Simulation summary

## reaction BCl3(PH3)(g) + e⁻ → BCl2(PH3)⁺(g) + Cl(g) + 2e⁻
B2GP-PLYP-D3(BJ)//ωB97X-D3(BJ) results
remark: not checked against measurements
0 K thermochemical limit for the reaction: 10.48 eV

## the gas-phase dissociative ionization e⁻ + CHF2Cl → CHF2 + Cl⁺ + 2 e⁻
r2SCAN-D4//ωB97X-D3(BJ) results
0 K thermochemical limit for the reaction: 16.58 eV

## electron-induced heterolysis RhH(PF3) → RhH⁺ + PF3⁻ in the gas phase
PBE0-D3(BJ)//ωB97X-D3(BJ) results
remark: not checked against measurements
0 K thermochemical limit for the reaction: 10.77 eV

## the gas-phase dissociative ionization e⁻ + PH2(SiMe3) → PH(SiMe3) + H⁺ + 2 e⁻
ωB97M-V//ωB97X-D3(BJ) results
remark: not checked against measurements
0 K thermochemical limit for the reaction: 16.95 eV

## gas-phase reaction e + Si(SiH3)F3 → Si(SiH3)F2 + F⁺ + 2e
B2GP-PLYP-D3(BJ)//ωB97X-D3(BJ) results
remark: not checked against measurements
0 K thermochemical limit for the reaction: 24.15 eV

## electron-attachment-induced fragmentation of vapor-phase YCl2Br into YClBr⁻ and neutral Cl
PBE0-D3(BJ)//ωB97X-D3(BJ) results
remark: not checked against measurements
0 K thermochemical limit for the reaction: 3.83 eV

## loss of O⁻ from RuO2I2 on gas-phase electron attachment to leave neutral RuOI2
B2GP-PLYP-D3(BJ)//ωB97X-D3(BJ) results
remark: not checked against measurements; a ground state's spin is unsure
0 K thermochemical limit for the reaction: 3.19 eV

## dissociative electron attachment to gas-phase Al(SiCl3)Cl2 forming SiCl3⁻ and AlCl2
PBE0-D3(BJ)//ωB97X-D3(BJ) results
remark: not checked against measurements
0 K thermochemical limit for the reaction: 0.09 eV

## reaction CFCl2Br(g) + e⁻ → CFCl2⁺(g) + Br⁻(g) + e⁻
r2SCAN-D4//ωB97X-D3(BJ) results
remark: not checked against measurements
0 K thermochemical limit for the reaction: 7.29 eV

## gas-phase dissociative electron attachment e⁻ + ZnEt(NH2) → Zn(NH2) + C2H5⁻
CCSD(T)//ωB97X-D3(BJ) results
remark: not checked against measurements
0 K thermochemical limit for the reaction: 3.36 eV

## the gas-phase dissociative electron attachment e⁻ + TiF4(C2H4) → TiF4⁻ + C2H4
r2SCAN-D4//ωB97X-D3(BJ) results
remark: not checked against measurements
0 K thermochemical limit for the reaction: -0.98 eV

## dissociative electron capture by NbO to give Nb + O⁻ in the gas phase
B2GP-PLYP-D3(BJ)//ωB97X-D3(BJ) results
remark: not checked against measurements
0 K thermochemical limit for the reaction: 6.42 eV